Simulation summary

HgZn2Te3 (#20) by DFT (LDA) => hole mass (harmonic mean over directions) 0.103 m_e